Simulation summary

Within HSE06 hybrid DFT, Ca on Y's site next to Si on Y's site in cubic Y2O3 (space group Ia-3) (charge -1, spin 1/2, on the Y site with 6 O at a mean 2.28 Å and the Y site with 6 O at a mean 2.28 Å, about C1 symmetry, nucleus: Y with 6 O at 2.20 to 2.66 Å, with the most spin) (remark: hardly checked against measurements for such a metal; this charge is never the stable one; the orbital term is left out, and may be large; the isotropic part lacks core polarization) is found to have an isotropic hyperfine constant a of yttrium-89 of -77.6 MHz and an axial component b of the ⁸⁹Y hyperfine tensor (where A∥ = a + 2b) of -4.15 MHz.

Within rev-vdW-DF2, H2 adsorbed on Mo(321) precovered with 1.8 C6H6 per nm² (1.67 nm² cell) (remark: this method missed its lab check on clean surfaces; it may split as it lands) is found to have a binding energy to the surface (negative if bound) of -0.32 eV.

The Sr$_\text{Hf}$-Sr$_\text{Hf}$ associate in HfZrO$_4$ (hafnium zirconate) (space group Pc) (polar orthorhombic phase, Hf and Zr in alternate (001) planes, charge -1, spin 1/2, about C1 symmetry, nucleus: Zr with 7 O at 2.03 to 2.38 Å, 2.11 Å from the atom with the most spin) was studied in PBEsol on HSE06 geometries (remark: this charge is never the stable one; the isotropic part lacks core polarization), where its ⁹¹Zr anisotropic hyperfine coupling constant b (A∥ = a + 2b) equals 0.53 MHz.

the reaction Ru(acac)2(CO)2* → Ru(CH3C(O)CHC(CH2)O)(acac)(CO)2* + H* on Ru(0001) precovered with 7.5 O per nm² (1.59 nm² cell, acac: acetylacetonate) was studied in optB88-vdW//rev-vdW-DF2 (remark: the same calculation in rev-vdW-DF2 missed its lab check on clean surfaces' barriers; any barrier to entering the layer is left out), where its transition-state energy relative to the gas-phase reactant equals -1.77 eV.

Within LAK on r²SCAN geometries, an In atom (neighbours O at 1.99, 2.08, 2.11, 2.23 and 2.36 Å; nearest metal In at 3.24 Å; 2.27 Å from the defect) at an O vacancy (charge +2; the missing O was bonded to 3 In; nearest metals In at 2.3 Å, In at 2.3 Å, In at 2.6 Å, In at 3.0 Å and In at 3.5 Å) in In$_2$O$_3$ (amorphous) (remark: such values missed their lab check, which had only other elements; a learned potential made the glass; includes a lasting rearrangement of the glass) is found to have a ¹¹⁵In NMR quadrupolar coupling parameter C_Q of -379 MHz and a η (EFG) of 0.57.

Within HSE06 hybrid DFT, the Ni$_\text{Zr}$ defect in m-zirconium(IV) oxide (charge -2, spin 1, about C1 symmetry, nucleus: Ni with 5 O at 1.98 to 2.27 Å, part of the defect and with the most spin) (remark: transition-metal guests' couplings missed their lab check; much of the isotropic part may be the PAW potential's error; the orbital term is left out, and may be large) is found to have a principal component of A(⁶¹Ni) with the smallest absolute value of 65.5 MHz, a ⁶¹Ni principal hyperfine coupling constant of intermediate magnitude of 70.4 MHz, a largest-magnitude principal value of the ⁶¹Ni hyperfine tensor of 80.7 MHz and a core-electron contribution to the isotropic hyperfine constant A$_{iso}$ of nickel-61 of 88.3 MHz.

Within r²SCAN on r²SCAN+rVV10 geometries, a Ta atom (bonded to 5 Cl, and to Ge of the surface) of intact adsorbed TaCl5 on bare Si0.5Ge0.5(100), with buckled dimers (p(2×2)) (coverage 0.82 per nm²) (remark: one random arrangement of the alloy; partly dissociated, with a bond stretched by over 18%) is found to have a ground-state QTAIM charge of Ta of 2.25 e.

Within DFT-LDA, planar-constrained hexagonal h-GaN with 16.7% of the cations replaced by Sb (stress-free, one quasi-random Ga40Sb8N48 cell) (remark: not checked against measurements) is found to have an energy above the wurtzite phase of 389.2 meV per formula unit.

a single Ir adatom on Au(111) under 1.5% of biaxial compression was studied in r²SCAN+rVV10 (remark: functionals disagree on its spin), where its energy change on exchange with a surface atom equals -1.932 eV.

Within r²SCAN on r²SCAN+rVV10 geometries, a surface Si atom (bonded to 2 Si and 4 Ti, and to B of the adsorbate; level with the adsorbate-free surface's top heavy atom) beside intact adsorbed BH3 on bare C54-TiSi2(001) (coverage 0.64 per nm²) (remark: the thin slab distorts; the surface is metastable, as it has a lower form; a bond of the surface opens) is found to have a ground-state QTAIM charge of Si of -0.05 e and a QTAIM charge of Si in the presence of the core hole, including the hole's charge of -1.15 e.

polar orthorhombic (Pca21) ZrO2 with Gd on 12.5% of the cation sites and compensating vacancies on 3.12% of the O sites ((001) film at +2% biaxial strain, one quasi-random Zr28Gd4O62 cell, single domain, axis 1 the long one and 3 along the polarization as counted from fluorite) was studied in r2SCAN meta-GGA (remark: not checked against measurements; a more distorted form of the stress-free polar phase is lower), where its piezoelectric stress coefficient e$_{33}$ equals -1.76 C m⁻², its piezoelectric stress coefficient e$_{31}$ equals -2.49 C m⁻², its piezoelectric stress coefficient e$_{32}$ equals -1.71 C m⁻², its piezoelectric stress coefficient e$_{15}$ equals -0.36 C m⁻² and its piezoelectric stress coefficient e$_{24}$ equals 0.57 C m⁻².

Within TASK, N on O's site near the interface of amorphous Al2O3 on amorphous In3GaZn2O8 (2.4 Å into the amorphous In3GaZn2O8 from interface 1, at a site bonded to 2 Ga + 1 Zn) (remark: one site in one model; the glass itself may hold the carrier; the same calculation in HSE06 missed its lab check) is found to have a defect level (0/-1) above E$_V$ of a-In$_3$GaZn$_2$O$_8$ of 1.07 eV.